Calculated properties

| formula | space group | case | theory | quadrupole coupling eQVzz/h of ⁶⁹Ga [MHz] | net spin on the atom (in its Voronoi cell) [electrons] |
|---|---|---|---|---|---|
| wurtzite GaN | P63mc, no. 186 | K-on-Ga substitution, charge 0, spin 1, about Cs symmetry, nucleus: Ga with 4 N at 1.92 to 1.94 Å, 1.94 Å from the atom with the most spin, mean of 2 alike | PBEsol on HSE06 geometries | 11.5 | -0.003 |